Computed values

- Ti2CAs (space group R-3m), (11-20) slab, 6.3-Å-thick slab: r2SCAN+SOC mean density of states in a window of roughly ±0.2 eV centred on EF 0.487 states/eV per atom
- LaRhSn (space group P-62m): N12 mean density of states in a window of roughly ±0.2 eV centred on EF 0.760 states/eV per atom
- GdMn2Si2 (space group I4/mmm): SOGGA mean density of states in a window of roughly ±0.2 eV centred on EF 0.541 states/eV per atom, spin polarization near the Fermi level -7.32 %, largest local magnetic moment (spin contribution) 6.771 Bohr magnetons
- BaPd2Al5 (space group Immm), (100) slab, 10.4-Å-thick slab: DFT (PBEsol) mean density of states in a window of roughly ±0.2 eV centred on EF 0.592 states/eV per atom